Calculated properties

| crystal | system | functional | remark | interatomic distance of the Cl-C bond (adsorbate to substrate) [Å] | height relative to the topmost heavy atom of the surface before adsorption [Å] |
|---|---|---|---|---|---|
| (101) surface of α-cristobalite SiO2 with Si-CH3 groups at a coverage of 4.9 nm⁻² | Cl atom (bonded to C of the surface) of reacted Cl2 (split into CH3Cl (with CH3 from the slab, with no bond to the surface) and Cl (on Si)), coverage 0.61 per nm² | r2SCAN+rVV10 | other products may be lower | 1.79 | 2.0 |